DFT results

| Formula | Space group | Case | Method | Remark | Result |
|---|---|---|---|---|---|
| Mg2B3 | C2/m | - | PBEsol | - | lowest optical phonon at the zone centre (negative if imaginary) -94.67 cm⁻¹ |
| PdCu2In2 | R-3m | - | PET-OMat-S (machine-learned potential) | - | lowest optical phonon at the zone centre (negative if imaginary) 74.33 cm⁻¹ |
| MgCd2WN4 | I-42m, tetragonal | - | PET-MAD-S 1.6 (machine-learned potential) | - | lowest optical phonon at the zone centre (negative if imaginary) 114.6 cm⁻¹ |
| Sc5In3 | Cmmm, orthorhombic | - | r²SCAN | doubtful: it relaxed to a cell whose proportions differ from the given one's by over 8% | lowest optical phonon at the zone centre (negative if imaginary) 34.73 cm⁻¹ |
| PdGaF6 | P-1 | - | PET-MAD-S 1.6 (machine-learned potential) | - | lowest optical phonon at the zone centre (negative if imaginary) 137.9 cm⁻¹ |
| Cu4Cl2IBr | I-4, tetragonal | - | GFN1-xTB (tight binding) | - | lowest optical phonon at the zone centre (negative if imaginary) 66.08 cm⁻¹ |
| NbMn3Pd12 | P4/mmm, tetragonal | - | SevenNet-0 (machine-learned potential) | - | lowest optical phonon at the zone centre (negative if imaginary) 45.71 cm⁻¹ |
| NbNiAs | P-62m, hexagonal | - | LDA | - | lowest optical phonon at the zone centre (negative if imaginary) 120.8 cm⁻¹ |
| C6H5ClN2 | P-1 | at 6 GPa | rVV10 | - | lowest optical phonon at the zone centre (negative if imaginary) 69.82 cm⁻¹ |
| Pb2CdTe3 | I4/mmm, tetragonal | - | PBEsol | - | lowest optical phonon at the zone centre (negative if imaginary) -33.61 cm⁻¹ |
| Mg3Cu4In | I4/mmm | - | HSE06 | - | lowest optical phonon at the zone centre (negative if imaginary) 68.66 cm⁻¹ |
| Cs3RbS2 | P-4m2, tetragonal | - | PBEsol | - | lowest optical phonon at the zone centre (negative if imaginary) 37.97 cm⁻¹; mean electronic relative permittivity 3.560; long-wavelength refractive index (mean over directions) 1.887; birefringence (extraordinary less ordinary index) 0.000 |